polar Pca2₁ phase of Hf₀.₅Zr₀.₅O₂ with 3.12 cat.% Cd and compensating vacancies on 1.56% of O sites, stress-free, one Zr₁₆Hf₁₅CdO₆₃ SQS, homogeneous ferroelectric reversal, oxygen shifting across the cation planes via the Pbcm phase; r2SCAN meta-GGA (remark: the same calculation in r2SCAN+rVV10 missed its lab check; real films switch at far lower fields); intrinsic Ec from the steepest slope of the path (forward) 17.0 MV/cm; Ec,int from the path's maximum slope, backward direction 17.1 MV/cm
polar orthorhombic (Pca21) ZrO2 with Y on 6.25% of the cation sites, Ge on 3.12% of the cation sites and compensating vacancies on 1.56% of the O sites, stress-free, one quasi-random Zr29Y2GeO63 cell, uniform polarization reversal with the polar and spacer layers swapping roles; DFT-LDA (remark: the same calculation in r2SCAN+rVV10 missed its lab check; real films switch at far lower fields); intrinsic Ec from the steepest slope of the path (forward) 12.3 MV/cm; Ec,int from the path's maximum slope, backward direction 8.8 MV/cm
wurtzite Al₀.₇₅Sc₀.₂₅N with 16.7% Y on the cation sublattice, +1% biaxially strained (0001) film, disorder represented by a single Al₂₈Sc₁₂Y₈N₄₈ SQS, concerted polarization flip through the flat-layered hexagonal structure; r2SCAN+rVV10 (remark: this method missed its lab check; real films switch at far lower fields); intrinsic Ec from the steepest slope of the path (forward) 18.7 MV/cm; Ec,int from the path's maximum slope, backward direction 19.4 MV/cm
Si-doped polar orthorhombic ZrO₂ (Pca2₁) with Si on 6.25% of cation sites, biaxially strained (+1%) (111) film, single Zr₃₀Si₂O₆₄ SQS, coherent polarization reversal by exchange of the polar and nonpolar spacer layers; DFT-LDA (remark: the same calculation in r2SCAN+rVV10 missed its lab check; the polar phase is strongly distorted; real films switch at far lower fields); intrinsic Ec from the steepest slope of the path (forward) 6.1 MV/cm; Ec,int from the path's maximum slope, backward direction 17.6 MV/cm
polar Pca2₁ phase of Hf₀.₅Zr₀.₅O₂ with 3.12 cat.% Mg and compensating vacancies on 1.56% of O sites, (111) thin film, in-plane biaxial strain +1%, one Zr₁₆Hf₁₅MgO₆₃ quasirandom supercell, homogeneous ferroelectric switching with the path passing through the tetragonal polymorph; r2SCAN+rVV10 (remark: this method missed its lab check; the tetragonal structure is distorted; real films switch at far lower fields); intrinsic Ec from the steepest slope of the path (forward) 11.4 MV/cm; Ec,int from the path's maximum slope, backward direction 10.4 MV/cm
polar orthorhombic (Pca21) HfO₂, coherent (nucleation-free) switching via the tetragonal phase, (011) film, -1% biaxial strain; r2SCAN+rVV10 (remark: this method missed its lab check; real films switch at far lower fields); intrinsic Ec from the steepest slope of the path (forward) 19.4 MV/cm; Ec,int from the path's maximum slope, backward direction 19.4 MV/cm
wurtzite Al0.83Sc0.17N with Ga on 8.33% of the cation sites, stress-free, one quasi-random Al36Sc8Ga4N48 cell, uniform polarization reversal through the layered hexagonal structure; DFT (PBEsol) (remark: the same calculation in r2SCAN+rVV10 missed its lab check; real films switch at far lower fields); intrinsic Ec from the steepest slope of the path (forward) 19.3 MV/cm; Ec,int from the path's maximum slope, backward direction 19.2 MV/cm
wurtzite AlN with Mg on 8.33% of the cation sites and Ti on 8.33% of the cation sites, (0001) film at -3% biaxial strain, one quasi-random Al40Mg4Ti4N48 cell, uniform polarization reversal through the layered hexagonal structure; r2SCAN meta-GGA (remark: the same calculation in r2SCAN+rVV10 missed its lab check; real films switch at far lower fields); intrinsic Ec from the steepest slope of the path (forward) 44.5 MV/cm; Ec,int from the path's maximum slope, backward direction 43.4 MV/cm
Sn-doped polar orthorhombic ZrO₂ (Pca2₁) with Sn on 3.12% of cation sites, stress-free, single Zr₃₁SnO₆₄ special quasirandom structure, collective polarization reversal through the nonpolar tetragonal intermediate; DFT-LDA (remark: the same calculation in r2SCAN+rVV10 missed its lab check; real films switch at far lower fields); intrinsic Ec from the steepest slope of the path (forward) 10.7 MV/cm; Ec,int from the path's maximum slope, backward direction 10.7 MV/cm
polar orthorhombic (Pca21) HfO2 with Si on 6.25% of the cation sites, (111) film at -1% biaxial strain, one quasi-random Hf30Si2O64 cell, uniform polarization reversal through the tetragonal structure; r2SCAN meta-GGA (remark: the same calculation in r2SCAN+rVV10 missed its lab check; the tetragonal structure is distorted; real films switch at far lower fields); intrinsic Ec from the steepest slope of the path (forward) 10.0 MV/cm; Ec,int from the path's maximum slope, backward direction 9.8 MV/cm
Y–Ga co-doped polar o-phase Hf₀.₅Zr₀.₅O₂ (Pca2_1) with Y on 6.25% and Ga on 6.25% of cation sites, compensated by vacancies on 3.12% of O sites, stress-free, one Hf₁₄Zr₁₄Y₂Ga₂O₆₂ SQS, homogeneous ferroelectric reversal, oxygen shifting across the cation planes via the Pbcm phase; r2SCAN+rVV10 (remark: this method missed its lab check; real films switch at far lower fields); intrinsic Ec from the steepest slope of the path (forward) 18.0 MV/cm; Ec,int from the path's maximum slope, backward direction 10.2 MV/cm
polar Pca2₁ phase of Hf₀.₅Zr₀.₅O₂ with 3.12 cat.% Ca and compensating vacancies on 1.56% of O sites, (111) layer under equibiaxial strain of -3%, one Zr₁₆Hf₁₅CaO₆₃ special quasi-random cell, domain-wall-free switching through Pbcm with oxygen displaced across the cation layers; DFT (PBEsol) (remark: the same calculation in r2SCAN+rVV10 missed its lab check; real films switch at far lower fields); intrinsic Ec from the steepest slope of the path (forward) 15.8 MV/cm; Ec,int from the path's maximum slope, backward direction 18.0 MV/cm
Y–Ti co-doped polar o-phase ZrO₂ (Pca2_1) with Y on 6.25% and Ti on 3.12% of cation sites, compensated by vacancies on 1.56% of O sites, stress-free cell, one SQS of composition Zr₂₉Y₂TiO₆₃, uniform +P to -P reversal, polar ↔ spacer layers; DFT (PBEsol) (remark: the same calculation in r2SCAN+rVV10 missed its lab check; real films switch at far lower fields); intrinsic Ec from the steepest slope of the path (forward) 6.7 MV/cm; Ec,int from the path's maximum slope, backward direction 5.9 MV/cm
polar Pca2₁ phase of ZrO₂ with 3.12 cat.% Sr and compensating vacancies on 1.56% of O sites, (111) layer under equibiaxial strain of +3%, one Zr₃₁SrO₆₃ special quasi-random cell, domain-wall-free switching through Pbcm with oxygen displaced across the cation layers; DFT-LDA (remark: the same calculation in r2SCAN+rVV10 missed its lab check; real films switch at far lower fields); intrinsic Ec from the steepest slope of the path (forward) 16.5 MV/cm; Ec,int from the path's maximum slope, backward direction 16.1 MV/cm
Gd–Ce co-doped polar o-phase HfO₂ (Pca2_1) with Gd on 6.25% and Ce on 3.12% of cation sites, compensated by vacancies on 1.56% of O sites, stress-free, single Hf₂₉Gd₂CeO₆₃ special quasirandom structure, collective polarization reversal through the nonpolar tetragonal intermediate; DFT-LDA (remark: the same calculation in r2SCAN+rVV10 missed its lab check; real films switch at far lower fields); intrinsic Ec from the steepest slope of the path (forward) 13.0 MV/cm; Ec,int from the path's maximum slope, backward direction 9.2 MV/cm
polar Pca2₁ phase of Hf₀.₅Zr₀.₅O₂ with 12.5 cat.% Sc and compensating vacancies on 3.12% of O sites, stress-free, single Hf₁₄Zr₁₄Sc₄O₆₂ special quasirandom structure, collective polarization reversal through the nonpolar tetragonal intermediate; DFT (PBEsol) (remark: the same calculation in r2SCAN+rVV10 missed its lab check; real films switch at far lower fields); intrinsic Ec from the steepest slope of the path (forward) 5.1 MV/cm; Ec,int from the path's maximum slope, backward direction 4.9 MV/cm